First-principles data

ZrWGa6 [C2/m] by PET-OMat-S (machine-learned potential) -> incompressibility 111 GPa
ordered Sn0.5Si0.25Ge0.25O2 [Immm] by r2SCAN meta-GGA -> incompressibility 243 GPa
Li2CuAlAs2 [R3m] by PET-MAD-S 1.6 (machine-learned potential) -> incompressibility 42 GPa
In6As5P [Cm] by PET-OMat-S (machine-learned potential) -> incompressibility 49 GPa
ordered Sc0.6In0.4N [R-3m] by SevenNet-0 (machine-learned potential) -> incompressibility 172 GPa
ordered InAs0.75P0.25 [P-43m] by DFT (PBE) -> incompressibility 51 GPa
Ni3Al4 [C2/m] by EAM (force field) -> incompressibility 135 GPa
Ga6TeSe3S2 [Cm] by PET-MAD-S 1.6+D3(BJ) (machine-learned potential) -> incompressibility 31 GPa